According to r2SCAN with spin–orbit coupling, Cr2Mn in Cmcm has a magnetocrystalline anisotropy K of 0.12 MJ/m³ and an E_MAE of 0.010 meV per magnetic atom.
At the r2SCAN with spin–orbit coupling level, Sr2MnHfO6 in C2/m shows a magnetocrystalline anisotropy K of 0.0010 MJ/m³ and an E_MAE of 0.0008 meV per magnetic atom.
According to r2SCAN with spin–orbit coupling, CoTaTe2 in P2_1/c has a magnetocrystalline anisotropy K of 0.70 MJ/m³ and an E_MAE of 0.40 meV per magnetic atom.
At the r2SCAN with spin–orbit coupling level, Mn5Sn7 in I4mm shows a magnetocrystalline anisotropy K of -1.21 MJ/m³ and an E_MAE of -0.39 meV per magnetic atom.